* InLuScZn (space group I4/mmm), (110) plane strained biaxially by -3%: DFT (r2SCAN) atomic volume 21 Å³/atom
* C₅Si₂TiW₂ (space group R3m), +3% uniaxial strain parallel to [0001]: DFT (r2SCAN) density of states N(E) averaged over approximately EF ± 0.2 eV 0.328 states/eV per atom, strain energy Es 11.41 meV/atom, tension-positive uniaxial stress 10.37 GPa
* C₂CdNiO₆ (space group R3̄), (0001) plane strained biaxially by -1%: DFT-PBEsol min. optical phonon freq. at Γ (imag. as negative) 137.0 cm^-1
* ordered Hg₀.₂Cd₀.₈Se (space group I4̄): DFT-PBEsol polycrystalline shear modulus in the Voigt-Reuss-Hill approximation 15.22 GPa, modulus of elasticity (Hill average) 41.58 GPa, c11 68.25 GPa, c12 41.22 GPa, c13 46.14 GPa
* Al₂HfPd (space group P4/mmm): hybrid DFT (HSE06) c13 96.25 GPa, c33 189.4 GPa, c44 92.61 GPa, νH 0.277, longitudinal wave velocity of the polycrystalline aggregate 5.180 km/s, polycrystalline transverse sound velocity 2.876 km/s
* Zr4InSiC2 (space group P-6m2): SevenNet-0 (machine-learned potential) c44 55.98 GPa, νH 0.335, longitudinal wave velocity of the polycrystalline aggregate 5.620 km/s, polycrystalline transverse sound velocity 2.797 km/s, Debye temperature ΘD from the average sound velocity 359.9 K
* InRhTe₂ (space group R3̄m): MS1 formation enthalpy -0.3 eV atom⁻¹
* MgLu3O (space group Pm-3m): hybrid DFT (HSE06) formation enthalpy -1.1 eV atom⁻¹